First-principles data

Cd3STe2 (#44) by r2SCAN (remark: without LO-TO splitting) -> highest Γ-point phonon frequency 261 cm-1
Ba4LiZn intermetallic (#123) by PET-OMat-S (machine-learned potential) -> volume per atom 46.3 Å³ per atom